Calculations on an Al atom (in C4H10AlO; bonded to O and C, and to 2 N of the surface) of the adsorbed product of the step N-H* + AlMe2(OiPr) → N-AlMe(OiPr)* + CH4 on α-cristobalite SiO2(101) with 4.9 NH2 per nm² (coverage 0.61 per nm²) with r2SCAN ΔSCF on r2SCAN+rVV10 geometries (remark: its lab check passed, but had no case like this; one of several forms of this termination; the surface is metastable, as it has a lower form; its calibration, in a metal, may not carry over; the product may have lower forms) yield a binding energy E_b of the aluminum 2p3/2 level with respect to the vacuum level of the surface without adsorbates (calibrated to one measured line) of 77.59 eV.
Calculations on a surface Al atom (bonded to 7 Al, and to O of the adsorbate; 0.2 Å above the adsorbate-free surface's top heavy atom; one of 2 alike) beside intact adsorbed CO2 on adsorbate-free Al (111) facet (areal coverage of 0.91 per square nanometer) with PBEsol ΔSCF on r2SCAN+rVV10 geometries (remark: its lab check passed, but had no case like this; at best metastable, as a reacted form is lower) yield an E_B(Al 2p3/2) (E_F = 0, calibrated to one experimental line) of 73.06 eV and an Al 2p3/2 core-level shift with respect to the substrate line of 0.42 eV.
With PBEsol ΔSCF on r2SCAN+rVV10 geometries, we obtain for an Al atom (in C4H10AlO; bonded to O and C, and to 2 O of the surface) of the adsorbed product of the step O-H* + AlMe2(OiPr) → O-AlMe(OiPr)* + CH4 on a-HfO₂ functionalized with OH at 6.7 groups/nm² (areal coverage of 0.84 per square nanometer) (remark: its lab check passed, but had no case like this; one small patch, and a learned potential made the glass; its calibration, in a metal, may not carry over; the product may have lower forms) a binding energy E_b of the aluminum 2p3/2 level with respect to the vacuum level of the surface without adsorbates (calibrated to one measured line) of 77.81 eV.
With PBEsol ΔSCF on r2SCAN+rVV10 geometries, we obtain for a surface Al atom (bonded to 3 N and F; 1.8 Å below the adsorbate-free surface's top heavy atom) beside intact adsorbed WF6 on AlN(0001) with 0.75 F per top-layer Al atom (areal coverage of 1.00 per square nanometer) (remark: its lab check passed, but had no case like this; the slab has an unscreened polarization field; the slab's own field lowers the top's lines by roughly 0.55 eV against the substrate's; its calibration, in a metal, may not carry over; a bond of the surface opens) a binding energy E_b of the aluminum 2p3/2 level with respect to the vacuum level of the surface without adsorbates (calibrated to one measured line) of 80.72 eV.
Calculations on a surface Al atom (bonded to 4 O and F; 6.3 Å below the adsorbate-free surface's top heavy atom) beside intact adsorbed MgCp2 on amorphous Al2O3 with 7.2 F per nm² (coverage 0.90 per nm²) with HSE06 ΔSCF on r2SCAN+rVV10 geometries (remark: its lab check passed, but had no case like this; one small patch, and a learned potential made the glass; the surface is metastable, as it has a lower form; partly dissociated, with a bond stretched by over 18%; its calibration, in a metal, may not carry over; a bond of the surface opens) yield a binding energy E_b of the aluminum 2p3/2 level with respect to the vacuum level of the surface without adsorbates (calibrated to one measured line) of 80.73 eV.